First-principles data

formula; space group; case; measured; method; magnetic moment per atom [μ_B/atom]
Fe2Pd2Al; R-3m; -; -; HSE; 1.34
NiPtF6; R-3; -0.75% biaxial strain in the (10-10) plane; unstrained NiPtF6 (LiSbF6 type, R-3): saturation moment per atom = 0.136 μB (4.2 K, magnetization vs 1/H); B1WC; 0.25